DFT results

Q: What does AMSET (on r2SCAN's bands) give for ordered CuIn0.75Al0.25Se2 (P1, no. 1)?
A: The electron mobility in the cell is 2338.8 cm²/(V s) and the hole mobility in the cell is 45.4 cm²/(V s).

Task: estimate the AMSET (on r2SCAN's bands) result for In13P11S3 (P3) (light: lamp, lifetime: 1, gap: HSE06, bands: semilocal).
Answer: electron mobility in the cell 859.7 cm²/(V s) and hole mobility in the cell 61.4 cm²/(V s)

Q: What does AMSET (on r2SCAN's bands) give for CdZnGe2As2P2 (C2) (light: sun, lifetime: 1, gap: HSE06, bands: semilocal)?
A: The electron mobility in the cell is 3318.4 cm²/(V s) and the hole mobility in the cell is 346.0 cm²/(V s).

Q: What does AMSET (on r2SCAN's bands) give for Cu3Ga3In2P2S6 (P-4m2, no. 115)?
A: The electron mobility in the cell is 678.3 cm²/(V s) and the hole mobility in the cell is 26.7 cm²/(V s).

Task: estimate the AMSET (on r2SCAN's bands) result for AlAs2InTeZn (Cm, no. 8) (light: sun, lifetime: 1, gap: HSE06, bands: semilocal).
Answer: electron mobility in the cell 1476.1 cm²/(V s) and hole mobility in the cell 136.5 cm²/(V s)

Task: estimate the AMSET (on r2SCAN's bands) result for AlLiTe4Zn2 (I-42m, no. 121) (light: 450, lifetime: 1, gap: HSE06, bands: semilocal).
Answer: electron mobility in the cell 280.8 cm²/(V s) and hole mobility in the cell 57.4 cm²/(V s)

Task: estimate the AMSET (on r2SCAN's bands) result for TeS2 (tellurium disulfide) (Ama2, no. 40) (light: 520, lifetime: 1, gap: HSE06, bands: semilocal, shift: -0.32) (remark: with an input set by hand).
Answer: electron mobility in the cell 16.7 cm²/(V s) and hole mobility in the cell 2.5 cm²/(V s)

Task: estimate the AMSET (on r2SCAN's bands) result for Al2As2GaLiSe2 (Pmc2_1, no. 26).
Answer: electron mobility in the cell 380.9 cm²/(V s) and hole mobility in the cell 105.5 cm²/(V s)

Q: What does AMSET (on r2SCAN's bands) give for MgZn2BeTe4 (I-4) (light: 450, lifetime: 1, gap: HSE06, bands: semilocal)?
A: The electron mobility in the cell is 272.1 cm²/(V s) and the hole mobility in the cell is 61.4 cm²/(V s).

Q: What does AMSET (on r2SCAN's bands) give for BaCu2O2 (I4_1/amd, no. 141) (light: 405, lifetime: 1, gap: HSE06, bands: semilocal)?
A: The electron mobility in the cell is 32.2 cm²/(V s) and the hole mobility in the cell is 4.0 cm²/(V s).

Task: estimate the AMSET (on r2SCAN's bands) result for Zn2GaAlSb2Se2 (P21) (light: sun, lifetime: 1, gap: HSE06, bands: semilocal).
Answer: electron mobility in the cell 523.8 cm²/(V s) and hole mobility in the cell 84.2 cm²/(V s)

Q: What does AMSET (on r2SCAN's bands) give for Cu5In2Ga3S10 (I-4) (light: 638, lifetime: 1, gap: HSE06, bands: semilocal)?
A: The electron mobility in the cell is 695.7 cm²/(V s) and the hole mobility in the cell is 37.5 cm²/(V s).